Computed values

According to r2SCAN+rVV10, from the optical spectrum, AcMgBiAs (I4/mmm) has a plasma energy of the free electrons of 4.16 eV.